Simulation summary

Q: What does r2SCAN on r2SCAN+rVV10 geometries give for an F atom (in C5HF6O2, which has no bond to the surface; bonded to C; one of 6 alike) of reacted hexafluoroacetylacetone (enol) (split into C5HF6O2 (with no bond to the surface) and H (on N)) on amorphous Si$_3$N$_4$ slab terminated by NH$_2$ (4.3 nm⁻²) and NH (4.3 nm⁻²) (coverage 0.86 per nm²) (remark: one small patch, and a learned potential made the glass; the surface is metastable, as it has a lower form; other products may be lower)?
A: The ground-state partial charge on F from Bader analysis is -0.67 e, the atoms-in-molecules (AIM) charge on F with the core vacancy present and its charge counted is 0.07 e, the Bader electron gain ΔN of the adsorbate in response to core ionization (overestimates the transferred charge) is 0.06 and the range (max − min) of F 1s shifts over like atoms in the initial-state approximation is 0.15 eV.

Task: estimate the r2SCAN on r2SCAN+rVV10 geometries result for an F atom (bonded to Ir of the surface; one of 2 alike) of the adsorbed product of the step WF5* → WF4* + F* (earlier: WF6 dissociates at its bond to F) on adsorbate-free Ir(111) (coverage 0.98 per nm²) (remark: the product may have lower forms).
Answer: ground-state partial charge on F from Bader analysis -0.55 e, atoms-in-molecules (AIM) charge on F with the core vacancy present and its charge counted 0.01 e and Bader electron gain ΔN of the adsorbate in response to core ionization (overestimates the transferred charge) 0.51

Task: estimate the r2SCAN on r2SCAN+rVV10 geometries result for an F atom (bonded to Mo; one of 2 alike) of intact adsorbed MoF6 on adsorbate-free Mo(110) (coverage 0.89 per nm²) (remark: at best metastable, as a reacted form is lower).
Answer: ground-state partial charge on F from Bader analysis -0.59 e

Q: What does r2SCAN give for interstitial F in alpha-quartz SiO2 [P3221] (charge -1, atom: F with 1 Si at 1.72 Å, part of the defect)?
A: The ground-state q$_{Bader}$(F) is -0.88 e.

Q: What does r2SCAN on r2SCAN+rVV10 geometries give for an F atom (in CF; bonded to C) of reacted CF2 (split into CF (on Ga and O) and F (on Ga and Zn)) on bare a-InGaZnO$_4$ (coverage 0.86 per nm²) (remark: one small patch, and a learned potential made the glass; other products may be lower; less sure, as electrons probably drifted into a level that the hole pulls down)?
A: The atoms-in-molecules (AIM) charge on F with the core vacancy present and its charge counted is 0.06 e and the Bader electron gain ΔN of the adsorbate in response to core ionization (overestimates the transferred charge) is 0.43.

Q: What does r2SCAN on r2SCAN+rVV10 geometries give for an F atom (bonded to Xe, and to Al of the surface) of intact adsorbed XeF2 on amorphous Al$_2$O$_3$ with a surface OH density of 7.2 nm⁻² (coverage 0.90 per nm²) (remark: one small patch, and a learned potential made the glass; the surface is metastable, as it has a lower form; at best metastable, as a reacted form is lower)?
A: The ground-state partial charge on F from Bader analysis is -0.71 e.

Q: What does r2SCAN on r2SCAN+rVV10 geometries give for an F atom (bonded to Ta, and to Ru of the surface; one of 2 alike) of intact adsorbed TaF5 on pristine RuAl (110) facet (coverage 1.00 per nm²)?
A: The ground-state partial charge on F from Bader analysis is -0.67 e, the atoms-in-molecules (AIM) charge on F with the core vacancy present and its charge counted is -0.02 e and the Bader electron gain ΔN of the adsorbate in response to core ionization (overestimates the transferred charge) is 0.56.

Q: What does r2SCAN give for F on Te's site at the coherent twin boundary on (111) in cubic CdTe (cadmium telluride) [F$\bar{4}$3m] (a rotation twin, charge +1)?
A: The Q$_{Bader}$(F), site nearest the fault plane is -0.79 e, the shortest interatomic distance from F at the site adjacent to the fault plane (closest site) is 2.211 Å, the Bader charge on F in the bulk-like region far from the fault is -0.79 e and the nearest-neighbor distance of F far from the fault is 2.21 Å.

Task: estimate the r2SCAN result for the fluorine-fluorine pair (F$_{i}$–F$_{O}$) in monoclinic zirconia (charge 0, on the O site with 3 Zr at 2.05 to 2.16 Å, atom: F with 3 Zr at 2.20 to 2.35 Å, 1 F at 2.24 Å and 5 O at 2.39 to 2.63 Å, part of the defect).
Answer: ground-state q$_{Bader}$(F) -0.80 e

Task: estimate the r2SCAN on r2SCAN+rVV10 geometries result for an F atom (in F4S, which has no bond to the surface; bonded to S; F-S 1.69 Å; one of 2 alike) of reacted SF6 (split into F4S (with no bond to the surface) and 2 × F (on Si)) on (100)-oriented Si$_{0.5}$Ge$_{0.5}$ in the 2×1 dimer reconstruction with one chemisorbed H at every dimer atom (coverage 0.82 per nm²) (remark: one random arrangement of the alloy; other products may be lower).
Answer: ground-state partial charge on F from Bader analysis -0.67 e and range (max − min) of F 1s shifts over like atoms in the initial-state approximation 0.18 eV

Task: estimate the r2SCAN result for F on O's site next to a vacancy of Hf in HfZrO4 [Pc] (polar orthorhombic phase, Hf and Zr in alternate (001) planes, charge -3, on the O site with 2 Hf at 2.04 to 2.13 Å and 1 Zr at 2.17 Å, atom: F with 1 Hf at 2.14 Å, 1 Zr at 2.16 Å and 3 O at 2.46 to 2.76 Å, part of the defect).
Answer: ground-state q$_{Bader}$(F) -0.78 e

Task: estimate the r2SCAN on r2SCAN+rVV10 geometries result for an F atom (bonded to 3 Hf of the surface) of reacted NF3 (split into FN (on O) and 2 × F (on Hf)) on hydroxylated monoclinic HfO2(-111), with 2.3 terminal OH and 2.3 bridging OH per nm² (coverage 0.76 per nm²) (remark: other products may be lower).
Answer: ground-state partial charge on F from Bader analysis -0.80 e, atoms-in-molecules (AIM) charge on F with the core vacancy present and its charge counted -0.04 e and Bader electron gain ΔN of the adsorbate in response to core ionization (overestimates the transferred charge) 0.19

Q: What does r2SCAN on r2SCAN+rVV10 geometries give for an F atom (bonded to Ru of the surface) of adsorbed atomic F on O-precovered Ru(0001) (0.25 ML, hcp sites, 2×2) (coverage 0.99 per nm²)?
A: The ground-state partial charge on F from Bader analysis is -0.60 e, the atoms-in-molecules (AIM) charge on F with the core vacancy present and its charge counted is 0.01 e and the Bader electron gain ΔN of the adsorbate in response to core ionization (overestimates the transferred charge) is 0.40.

Q: What does r2SCAN on r2SCAN+rVV10 geometries give for an F atom (in HF, which has no bond to the surface; bonded to H; donating an H bond to F) of reacted F2 (split into HF (with H from the slab, with no bond to the surface) and F (on Al)) on AlN(0001) with NH$_2$ (θ = 3/4) and NH$_3$ (θ = 1/4) coadsorbed on separate top-layer Al atoms (coverage 1.00 per nm²) (remark: the slab has an unscreened polarization field; other products may be lower)?
A: The ground-state partial charge on F from Bader analysis is -0.82 e, the atoms-in-molecules (AIM) charge on F with the core vacancy present and its charge counted is -0.14 e and the Bader electron gain ΔN of the adsorbate in response to core ionization (overestimates the transferred charge) is 0.09.

Task: estimate the r2SCAN on r2SCAN+rVV10 geometries result for an F atom (bonded to Ti of the surface) of reacted hexafluoroacetylacetone (enol) (split into C5H2F5O2 (on Ti) and F (on Ti)) on pristine TiN (100) facet (coverage 0.86 per nm²) (remark: other products may be lower).
Answer: ground-state partial charge on F from Bader analysis -0.70 e, atoms-in-molecules (AIM) charge on F with the core vacancy present and its charge counted -0.01 e and Bader electron gain ΔN of the adsorbate in response to core ionization (overestimates the transferred charge) 0.38

Task: estimate the r2SCAN result for interstitial F in W [Pm-3n] (most stable site, F next to 5 W).
Answer: F Bader charge -0.84 e and volume of the F atom's Bader basin 7.0 Å3

Task: estimate the r2SCAN result for the fluorine-arsenic pair (F$_{N}$–As$_{N}$) in wurtzite gallium nitride (charge 0, atom: F with 3 Ga at 1.92 to 2.46 Å, part of the defect).
Answer: ground-state q$_{Bader}$(F) -0.83 e

Task: estimate the r2SCAN result for a single F atom inserted into amorphous WSi$_2$ (in one cell, at the most stable site, with nearby atoms Si 1.68, Si 2.22, W 2.81 Å away) (remark: a learned potential made the glass).
Answer: q$_{Bader}$(F) -0.94 e, estimated partial volume per F atom 11.1 Å3 and maximum host-atom displacement (Si atom) 0.92 Å

Task: estimate the r2SCAN on r2SCAN+rVV10 geometries result for an F atom (bonded to Hf; F-Hf 1.96 Å) of intact adsorbed HfF4 on Si(100)-(2×1), with one Cl on each dimer atom (coverage 0.85 per nm²) (remark: at best metastable, as a reacted form is lower).
Answer: ground-state partial charge on F from Bader analysis -0.76 e, atoms-in-molecules (AIM) charge on F with the core vacancy present and its charge counted -0.03 e and Bader electron gain ΔN of the adsorbate in response to core ionization (overestimates the transferred charge) 0.14

Task: estimate the r2SCAN on r2SCAN+rVV10 geometries result for an F atom (bonded to Ti, and to Al of the surface; one of 3 alike) of intact adsorbed TiF4 on pristine NiAl (110) facet (coverage 1.08 per nm²).
Answer: ground-state partial charge on F from Bader analysis -0.84 e, atoms-in-molecules (AIM) charge on F with the core vacancy present and its charge counted -0.10 e, Bader electron gain ΔN of the adsorbate in response to core ionization (overestimates the transferred charge) 0.48 and range (max − min) of F 1s shifts over like atoms in the initial-state approximation 0.30 eV

Task: estimate the r2SCAN result for hydrogen in an interstitial position (H$_{i}$) in cubic calcium fluoride (charge -1).
Answer: F Bader charge averaged over 8 atoms located 2.5 Å from the center of the defect -0.85 e, Ca Bader charge averaged over 6 atoms located 2.6 Å from the center of the defect 1.68 e, Q_F (Bader, single atom at r = 4.5 Å from the defect centre) -0.85 e and Q_Ca (Bader, single atom at r = 4.7 Å from the defect centre) 1.68 e

Q: What does r2SCAN on r2SCAN+rVV10 geometries give for an F atom (in C5HF6O2; bonded to C; one of 6 alike) of reacted hexafluoroacetylacetone (enol) (split into C5HF6O2 (on Ti) and H (on O)) on clean anatase TiO$_2$(101) (coverage 0.86 per nm²) (remark: other products may be lower)?
A: The ground-state partial charge on F from Bader analysis is -0.66 e, the atoms-in-molecules (AIM) charge on F with the core vacancy present and its charge counted is 0.07 e, the Bader electron gain ΔN of the adsorbate in response to core ionization (overestimates the transferred charge) is 0.12 and the range (max − min) of F 1s shifts over like atoms in the initial-state approximation is 0.11 eV.